With r2SCAN and r2SCAN+rVV10, we obtain for antiperovskite Sr$_{3}$PN (space group Pm-3m) an ε(0) of 74.